With PBE0-D3(BJ)//ωB97X-D3(BJ), we obtain for the gas-phase dissociative electron attachment e⁻ + MoCp2H2 → MoCp2H⁻ + H (remark: not checked against measurements) a thermochemical threshold energy at 0 K of 2.14 eV.
With transition-state theory on optB88-vdW//r2SCAN+rVV10, we obtain for the reaction SiMe2Cl2 → SiC2H6* + Cl* + Cl* (SiMe2Cl2 = dichlorodimethylsilane) on bare Ru(0001) slab (1.01 nm² slab cell, gas phase at 10 Pa) (remark: r2SCAN+rVV10 missed its lab check on sticking probabilities; with estimated vibrations) a log10 of the net rate per site in s⁻¹, ignoring competing reactions (150 °C) of 1.8, a log10 of the net rate per site in s⁻¹, ignoring competing reactions (250 °C) of 1.4, a log10 of the net rate per site in s⁻¹, ignoring competing reactions (350 °C) of 1.2 and a log10 of the net rate per site in s⁻¹, ignoring competing reactions (450 °C) of 1.1.
Calculations on a junction of two fcc Ir(111) electrodes with 6.9 S atoms per nm² between them (listed bottom first, close-packed rows parallel across the junction, the two leads twinned) with r2SCAN meta-GGA (remark: an idealized interface) yield a mean Bader charge of the interlayer's S atoms of -0.28 e and a shortest S-Ir distance of 2.28 Å.
With r2SCAN+rVV10, we obtain for charge-compensated Al-doped tetragonal ZrO2 (P42/nmc) with Al on 6.25% of cation sites and vacancies on 1.56% of O sites (Zr30Al2O63 SQS supercell, one configuration, matched to the polar phase's (001) plane at -2% biaxial strain, own lowest-energy orientation) (remark: not checked against measurements) a shortest edge of the pseudocubic cell of 4.943 Å, a middle edge of the pseudocubic cell of 5.109 Å and a longest edge of the pseudocubic cell of 5.151 Å.